DFT results

| formula | symmetry | case | functional | result |
|---|---|---|---|---|
| CuPt-ordered GaAlAs2 | R3m | - | HSE06+D3 | net magnetic moment μ 0.00 μ_B/atom |
| ordered CdSiSb0.5As1.5 | C2 | - | strained cells' levels (r2SCAN, without spin-orbit coupling) | deformation potential Ξ of the conduction band 5.5 eV |
| BHf2N | Cmcm | - | HSE06 | calculated energy band gap 0.00 eV |
| GeHfRh | P-62m | - | the Boltzmann equation for a metal (on r2SCAN's electron-phonon coupling, with PBEsol's spin-orbit correction) | electron MFP at room temperature (r²SCAN, incl. SOC correction if any) 2.0 nm; ρph(300 K) from r2SCAN with any SOC correction 104.96 uOhm cm; r2SCAN square-wire resistivity ρ (w = 8 nm, T = 300 K, any SOC correction included) 71.9 uOhm cm; τ_Drude(300 K) 5.8 fs; resistivity anisotropy ρ_max/ρ_min (r2SCAN, with any spin-orbit correction) 2.35; phonon-limited resistivity at room temperature along the most conductive direction (r2SCAN, with any spin-orbit correction) 64.82 uOhm cm |
| Pt3Sc2Si2 | Pbam | gap: HSE06 | Meep, on r2SCAN | mask ΔBF between two pitches 7.0 nm; dense-line contrast of the mask 95.4 % |
| ErGa4Ni | Cmcm | - | PBEsol | formation energy -0.57 eV/atom |
| SbSe3Y(01-18) slab | R3m | - | r²SCAN | surface energy σ 0.37 J/m^2 |
| Mg14CdZnO16 | I4/mmm | - | HSE06 | calculated band gap in the presence of spin-orbit coupling 4.76 eV; volumetric mass density 4.19 g/cm^3; energy relative to competing phases 34 meV atom⁻¹ |
| O4SbTa | Pnna | - | r²SCAN | formation energy -2.42 eV/atom |
| CsCl-type AuSc(211) slab | - | - | r²SCAN | electron work function 3.49 eV |
| Ba2CdS3 | Pnma | - | r²SCAN | shear modulus μ 25 GPa; elastic modulus 62 GPa |
| B6Co21Hf2 | Fm-3m | - | r²SCAN | net magnetic moment μ 0.95 μ_B/atom |